Calculated properties

Crystal	System	Theory	Remark	Result
the reaction MoO2Br2* + SiH3* → MoO2Br* + SiH3Br* on Mo(111)	-	r2SCAN+rVV10//rev-vdW-DF2	this method puts whole depositions too far uphill	ΔE of reaction with adsorbates at infinite separation 1.82 eV
hydroxyl-covered monoclinic HfO₂(-111) with OH densities of 2.3 nm⁻² (terminal) and 2.3 nm⁻² (bridging)	surface Hf atom (bonded to 7 O, and to O of the adsorbate; 1.8 Å below the adsorbate-free surface's top heavy atom) beside adsorbed atomic O, coverage 0.76 per nm²	HSE06 ΔSCF on r2SCAN+rVV10 geometries	its lab check passed, but had no case like this; less sure for a transition metal in a compound	ΔBE(Hf 4f7/2) vs. the substrate peak 0.17 eV
bare Cu(111)	C atom (bonded to 2 H, C and Ga; one of 3 alike) of intact adsorbed GaEt3, coverage 1.14 per nm²	r2SCAN+rVV10	-	d(C–H) 1.10 angstrom; bond length d(C-C) 1.52 angstrom; d(C–Ga) 2.02 angstrom; height relative to the topmost heavy atom of the surface before adsorption 2.9 angstrom
anatase-phase TiO₂	(101) film at -0.5% biaxial strain, space group C2/m, the ideal anatase cell's axes	LDA	not checked against measurements	lattice constant a 3.753 angstrom; b 3.724 angstrom; lattice parameter c 9.434 angstrom; cell volume per formula unit 32.96 Å³; maximum lattice angle deviation from 90° 0.5 °
PF₂O* dissociation to PF₂* + O* at the (0001) surface of ruthenium	-	optB88-vdW//rev-vdW-DF2	the same calculation in rev-vdW-DF2 missed its lab check	intrinsic activation energy of the surface step, from the adsorbed reactant 1.16 eV
the gas-phase dissociative ionization e⁻ + GaMe2(OtBu) → GaMe(OtBu) + CH3⁺ + 2 e⁻	-	ωB97M-V//ωB97X-D3(BJ)	not checked against measurements	thermochemical reaction threshold ΔE(0 K) 12.90 eV
clean Rh(111) surface	surface Rh atom (bonded to 9 Rh, and to Si of the adsorbate; level with the adsorbate-free surface's top heavy atom; one of 2 alike) beside reacted Si2Cl6 (split into 2 × Cl2Si (on Rh) and 2 × Cl (on Rh)), coverage 1.01 per nm²	RPBE ΔSCF on r2SCAN+rVV10 geometries	its lab check passed, but had no case like this; other products may be lower	Fermi-referenced Rh 3d5/2 XPS binding energy calibrated to a single measured peak 307.02 eV; ΔBE(Rh 3d5/2) vs. the substrate peak -0.20 eV
amorphous In-Ga-Zn oxide (In:Ga:Zn = 4:2:3)	O vacancy (charge +1; the missing O was bonded to 1 In, 1 Ga and 2 Zn; nearest metals Ga at 1.9 Å, Zn at 2.2 Å, Zn at 2.2 Å, In at 2.9 Å and Ga at 3.2 Å)	r2SCAN	not checked against measurements; a learned potential made the glass; this form is never the stable one in HSE06	square root of the second central moment of the full EPR spectrum due to In, Ga and H hyperfine interactions 51.8 mT; standard deviation of the full EPR spectrum due to In, Ga and H hyperfine splittings excluding the largest-contributing nucleus 9.5 mT; spin participation ratio (as a fraction of a cell of about 170 atoms) 0.053
the gas-phase dissociative electron attachment e⁻ + MoOF2 → MoOF + F⁻	-	CCSD(T)//ωB97X-D3(BJ)	not checked against measurements; some of this molecule's thresholds have a large triples correction	thermochemical reaction threshold ΔE(0 K) 2.16 eV
c-silicon	interstitial Os atom, charge 0, spin 1, about Td symmetry, nucleus: Os with 10 Si at 2.45 to 2.72 Å, part of the defect and with the most spin	DD-PBE0 on HSE06 geometries	-	atomic spin population (Voronoi partitioning) 0.704 electrons
decomposition of SiCl₄* to SiCl₃* + Cl* over silicon-terminated tetragonal MoSi₂(112) with preadsorbed oxygen (12.1 atoms/nm²)	1.24 nm² cell	rev-vdW-DF2	not checked against measurements; the surface itself rearranges; the layer rearranges into a lower form than its reference; the layer has a lower arrangement that the search missed; may include a further rebuilding of the surface	ΔE of reaction with adsorbates at infinite separation -0.41 eV
P42/nmc ZrO₂ containing 6.25 cation% Y, 3.12 cation% Ti and compensating vacancies on 1.56% of O sites	stress-free, one quasi-random Zr29Y2TiO63 cell	r2SCAN+rVV10	not checked against measurements	arithmetic mean of the Voigt and Reuss bulk moduli 197 GPa; shear modulus (Voigt–Reuss–Hill average) 68 GPa